{"compound": "Al(CH3CH(CH2)CH3)Cp adsorbed on Al-terminated Al3Ta(110)", "method": "r2SCAN+rVV10//rev-vdW-DF2", "remark": "the same calculation in rev-vdW-DF2 missed its lab check", "formation energy (against Al(s), CH4(g) and H2(g)) [eV]": 8.24}
{"compound": "Cl on O's site in amorphous In-Zn oxide (In:Zn = 2:1)", "system": "mean over sites, Fermi level at the conduction band minimum, against ½Cl2 and ½O2", "method": "DD-PBE0", "remark": "a learned potential made the glass; not checked against measurements; the sites that gave a value needn't be typical; some sites trap no further electrons; some of its traps are shallow in r2SCAN, and may ionise in a larger cell", "formation energy (charge -1) [eV]": 2.73}
{"compound": "amorphous indium gallium zinc oxide (In:Ga:Zn = 1:2:1 in atomic ratio) with interstitial chlorine", "system": "at a site where it rests at charge -1 as a chloride ion, with Cl bonded to Zn at 2.41 Å, Ga at 2.43 Å, Fermi level at the conduction band minimum, against ½Cl2", "method": "DD-PBE0", "remark": "a learned potential made the glass; not checked against measurements; one site in one model; includes a lasting rearrangement of the glass", "formation energy (charge -1) [eV]": -1.16}
{"compound": "CCHCHCC adsorbed on Cu(111)", "method": "r2SCAN+rVV10//rev-vdW-DF2", "remark": "the same calculation in rev-vdW-DF2 missed its lab check", "formation energy (against CH4(g) and H2(g)) [eV]": 8.92}
{"compound": "CHCCH(ads) on RuAl(100) with Al termination", "method": "RPBE//rev-vdW-DF2", "remark": "the same calculation in rev-vdW-DF2 missed its lab check", "formation energy (against CH4(g) and H2(g)) [eV]": 4.90}
{"compound": "interstitial O in amorphous In-Ga oxide (In:Ga = 2:1)", "system": "at a site where it rests at charge 0 as a peroxide ion, with O bonded to Ga at 1.90 Å, In at 2.28 Å, and O bonded to Ga at 1.89 Å, In at 2.48 Å, Fermi level at the conduction band minimum, against ½O2", "method": "HSE06 (relaxed in HSE06)", "remark": "a learned potential made the glass; not checked against measurements, and a related check on crystals missed; one site in one model; the glass itself moved as HSE06 relaxed it", "formation energy (charge 0) [eV]": 0.92, "formation energy (charge -2) [eV]": -0.53}
{"compound": "MoH2Cp adsorbed on Mo(321)", "method": "rev-vdW-DF2", "remark": "this method missed its lab check", "formation energy (against Mo(s), CH4(g) and H2(g)) [eV]": 2.45}
{"compound": "SiH2N(CH3)2* on Si/Ti-terminated Ti5Si3(0001)", "method": "optB88-vdW//rev-vdW-DF2", "remark": "the same calculation in rev-vdW-DF2 missed its lab check; the program warned about an electronic state", "formation energy (against CH4(g), NH3(g), SiH4(g) and H2(g)) [eV]": -1.23}